Task: estimate the DFT (r2SCAN) result for a Ga atom (bonded to 4 O; 2.84 Å from the defect) at an O vacancy (charge 0; the missing O was bonded to 1 In, 1 Ga and 1 Zn; nearest metals Ga at 1.5 Å, Zn at 1.7 Å, In at 2.1 Å, Ga at 2.8 Å and Ga at 3.3 Å) in low-density a-InGaZnO4 (ρ = 5.53 g/cm³) (remark: not checked against measurements; a learned potential made the glass; with the core hole its sign may differ).
Answer: initial-state Ga 1s binding-energy shift (relative to its element's mean in the defect-free film) 0.42 eV and initial-state Ga 1s binding-energy shift (relative to the same atom without the defect) -0.05 eV